At the PBE+D2 level, trigonal CdZrCSe in P3m1, #156 (-1% strain applied along the [0001] axis) shows a ΔE vs. the undeformed cell of 0.541 meV atom⁻¹ and a uniaxial stress σ (positive in tension) of -0.756 GPa.
At the DFT-PBEsol level, monoclinic PtNi3GeSi3 in Pm, #6 (-3% strain applied along the [100] axis) (remark: doubtful) shows a ΔE vs. the undeformed cell of 7.553 meV atom⁻¹.
At the CHGNet 0.3.0 (machine-learned potential) level, InAl2P3 in Cmc21 (-1.5% biaxial strain in the (001) plane) shows a ΔE vs. the undeformed cell of 1.636 meV atom⁻¹ and a mean in-plane normal stress in the tension-positive convention of -0.804 GPa.
At the PET-MAD-S 1.6 (machine-learned potential) level, FeSi-type cobalt monosilicide (-3% biaxial strain parallel to (001)) shows a ΔE vs. the undeformed cell of 25.66 meV atom⁻¹ and a mean in-plane normal stress in the tension-positive convention of -13.75 GPa.
At the r²SCAN+rVV10 level, monoclinic SnGe7Se8 in Cm, #8 (+0.8% biaxial strain parallel to (001)) shows a ΔE vs. the undeformed cell of 0.904 meV atom⁻¹ and a mean in-plane normal stress in the tension-positive convention of 0.724 GPa.
According to DFT-PBEsol, trigonal InGaSb2 in P3m1, #156 (+1% biaxial strain parallel to (0001)) has a ΔE vs. the undeformed cell of 1.483 meV atom⁻¹ and a mean in-plane normal stress in the tension-positive convention of 0.962 GPa.
According to MACE-MPA-0+D3(BJ) (machine-learned potential), orthorhombic H2SeO4 in P2_12_12_1, #19 (+1% [010] uniaxial strain, lateral dimensions fixed) has a ΔE vs. the undeformed cell of 0.163 meV atom⁻¹ and a uniaxial stress σ (positive in tension) of 0.429 GPa.
According to PET-MAD-S 1.6+D3(BJ) (machine-learned potential), I-AuBr in I41/amd (+2.4% shear strain between [001] and [100]) has a ΔE vs. the undeformed cell of 0.078 meV atom⁻¹ and a shear stress of 0.026 GPa.